Simulation summary

HSE06 hybrid DFT run on wurtzite AlN (P6_3mc, no. 186), substitutional Hf on the Al site neighboring substitutional Zn on the Al site, charge -1, spin 1/2, about Cs symmetry, nucleus: Hf with 5 N at 2.04 to 2.90 Å, part of the defect and with the most spin (remark: hardly checked against measurements for such a metal; the orbital term is left out, and may be large; the isotropic part lacks core polarization) finished: isotropic component of the ¹⁷⁷Hf hyperfine tensor = 92.3 MHz, axial part (A∥ − A_iso)/2 of the ¹⁷⁷Hf hyperfine tensor = 23.7 MHz
r2SCAN ΔSCF run on amorphous oxide with a metal composition of In:Ga:Zn = 1:4:1, Ga atom (neighbours O at 1.82, 1.83, 1.85 and 1.86 Å; nearest metal Ga at 3.05 Å), quenched structure 3, no defects (remark: not checked against measurements; a learned potential made the glass) finished: ΔEB(Ga 2p) with respect to the pristine-film Ga average = -0.12 eV